DFT results

formula  symmetry  system  theory  remark  E$_{form}$ [eV]
InGa3N4  I-42m  neutral F interstitial, 32-atom cell, from the pure elements  r2SCAN+rVV10+SOC  doubtful: it includes the strain energy of another functional's geometry  0.7
monoclinic ordered Sc$_{2}$Hf$_{0.5}$Ti$_{0.5}$O$_{5}$  Cm  neutral missing Sc atom (VSc) (site 3 of 4), 48-atom cell, from the pure elements  WC  doubtful: it includes the strain energy of another functional's geometry  14.4
tetragonal Ba$_{2}$AgZn$_{4}$Ge$_{3}$  P-4m2  neutral missing Zn atom (VZn) (site 1 of 3), 40-atom cell, from the pure elements  r2SCAN+SOC  doubtful: it includes the strain energy of another functional's geometry  1.0
hexagonal PtZn$_{2}$Al  P6$_{3}$/mmc  neutral missing Al atom (VAl), 32-atom cell, from the pure elements  r2SCAN meta-GGA  doubtful  1.7
TiCrIr6  P4/mmm  neutral Cr vacancy, 32-atom cell, from the pure elements  PET-OMat-S (machine-learned potential)  -  2.6
monoclinic InB$_{4}$Sb$_{5}$  Cm  neutral missing Sb atom (VSb) (next to 2 B), 30-atom cell, from the pure elements  GGA-PBEsol  -  0.6
monoclinic ZrPtSi$_{2}$  P2$_{1}$/m  neutral Si self-interstitial (Si$_{i}$), 32-atom cell, from the pure elements  HSE06 hybrid DFT  doubtful: it includes the strain energy of another functional's geometry  3.8
rhombohedral Ti$_{4}$WAl$_{2}$C$_{3}$  R3m  neutral missing W atom (VW), 40-atom cell, from the pure elements  GGA-PBEsol  -  3.1
monoclinic SrLa$_{2}$P  Cm  neutral missing P atom (VP), 36-atom cell, from the pure elements  r2SCAN meta-GGA  -  4.3
rhombohedral CdS (cadmium sulphide)  R3m  neutral H interstitial (H$_{i}$), 24-atom cell, S-rich  r2SCAN+D3(BJ)  -  2.1
CaLa2CBi  P4/mmm  neutral C vacancy, 30-atom cell, from the pure elements  HSE06 hybrid DFT  doubtful: it includes the strain energy of another functional's geometry  0.8
trigonal ZrPdTe$_{4}$  P-3m1  neutral Pd antisite on the Te site (PdTe) (next to 3 Pd), 24-atom cell, from the pure elements  PET-MAD-S 1.6 (machine-learned potential)  doubtful: it includes the strain energy of another functional's geometry  1.4